compound; case; theory; remark; adsorption energy before reaction (negative if bound) [eV]; reaction energy (from the separated reactants to the product) [eV]
(100) silicon with a 2×1 dimer reconstruction and every dimer atom singly F-terminated; "etch step F2(g) → F (on a further Si and a further Si) + F (on the site's own Si), with the surface's Si-Si parted (the first reaction of F2 near the Si-Si back bond of (*Ge)(*Si)SiF2; once the site has reacted with 1 F2; Ge in place of one of the site's Si neighbours), cell area 1.18 nm²"; HSE06-D3(BJ)//r2SCAN+rVV10; not checked against measurements; -0.04; -5.73